DFT results

formula & space group & system & method & remark & substitution energy E_sub [eV] \\
\hline
Te & C2, No. 5 & point defect As_Te (site 2 of 2), +1.5% (11-20) epitaxial strain, dopant fraction 1/24 & PBE+D3(BJ) & - & 0.52 \\
Ga2PSb & P3m1 & Si substituting for Ga (next to 3 P and 1 Sb), 1 in 18 & DFT (r2SCAN) & - & 1.63 \\
Al5PAs4 & R3m, No. 160 & point defect S_P, on 1 of 4 sublattice sites & LAK & doubtful: it includes the strain energy of another functional's geometry & 0.80 \\
orthorhombic BaTiO3 & - & vanadium incorporated on the titanium sublattice, on 1 of 6 sublattice sites & DFT (PBE) & doubtful: it includes the strain energy of another functional's geometry & 2.50 \\
BaSrTi2O6 & Pm, No. 6 & point defect N_O (site 4 of 4), on 1 of 18 sublattice sites & DFT (PBEsol) & - & 5.15 \\
NaSnSb & P63mc, No. 186 & point defect Se_Sb, on 1 of 8 sublattice sites & PET-OMat-S (machine-learned potential) & - & -0.56 \\
Ge3Si13 & P1, No. 1 & point defect P_Si (site 4 of 13), on 1 of 26 sublattice sites & DFT (PBE) & doubtful: it includes the strain energy of another functional's geometry & 0.19 \\
Ti2Ag & I4/mmm, No. 139 & point defect Zn_Ag, on 1 of 9 sublattice sites & SevenNet-l3i5 (machine-learned potential) & - & -0.20 \\
Pt2SSe3 & P3m1, No. 156 & point defect Br_Se (site 1 of 3), on 1 of 12 sublattice sites & PBE+D3(BJ) & - & 0.53 \\
Co2PtPdSi4 & Pm, No. 6 & point defect Au_Co (next to 2 Co, 2 Pt and 6 Si), on 1 of 8 sublattice sites & PET-OMat-S (machine-learned potential) & - & 1.78 \\
Cd2TiSnO6 & R3, No. 146 & point defect In_Cd (site 1 of 2), on 1 of 8 sublattice sites & SCAN & doubtful: it includes the strain energy of another functional's geometry & 0.24 \\
Al2PAs & R3m & Zn substituting for Al (next to 1 As and 3 P), under +4.5% of biaxial strain in the (0001) plane ({111} on the underlying cubic axes), 1 in 14 & DFT (PBEsol) & - & 1.35 \\
SiGe & P21/m & Bi substituting for Ge (next to 3 Ge and 1 Si), under +2% of biaxial strain in the (001) plane ({110} on the underlying cubic axes), 1 in 16 & DFT (PBEsol) & - & 1.23 \\
Sc5AlN6 & P2/m, No. 10 & point defect O_N (site 2 of 4), on 1 of 12 sublattice sites & DFT (r2SCAN) & - & -2.84 \\
In2Ga3Al3N8 & Pm, No. 6 & point defect Mn_Al (site 2 of 3), on 1 of 6 sublattice sites & DFT (PBEsol) & - & 3.34 \\
InGa3As4 & Cm & Si substituting for As (site 1 of 8), 1 in 24 & DFT (r2SCAN) & doubtful: it includes the strain energy of another functional's geometry & 1.58 \\
TaMoS2Se2 & P3m1, No. 156 & point defect P_S (next to 3 Ta), on 1 of 8 sublattice sites & optB88-vdW & doubtful: it includes the strain energy of another functional's geometry & 2.02 \\
HfMoCN & P3m1 & Ti substituting for Hf, 1 in 9 & DFT (r2SCAN) & - & -0.26 \\
HfTiSn2S8 & P1 & Bi substituting for Sn (site 2 of 2), 1 in 4 & TPSS & doubtful: it includes the strain energy of another functional's geometry & 0.89 \\
wurtzite BP & - & point defect Fe_B, on 1 of 18 sublattice sites & PET-OMat-S+D3(BJ) (machine-learned potential) & - & 2.37 \\
MoS2 & - & As substituting for S in a sheet, 1 in 24 & DFT (PBEsol) & - & 2.18 \\
rutile-type CoF2 & - & point defect Fe_Co, -1.6% (001) epitaxial strain, dopant fraction 1/8 & DFT (PBEsol) & - & -0.58 \\
Be8Cu2MgCd & P-4m2, No. 115 & point defect Au_Cu, on 1 of 8 sublattice sites & DFT (PBE) & - & -0.39 \\
InGaSb2 & P3m1, No. 156 & point defect Pb_In, on 1 of 9 sublattice sites & DFT (r2SCAN) & doubtful & 0.96 \\